Computed values

trigonal Mo2 W1 (space group P-3m1), biaxially strained by +1.2% in the (0001) plane ({111} in cubic notation) by PBEsol -> cell length a 4.493 Å, c-axis lattice parameter 2.693 Å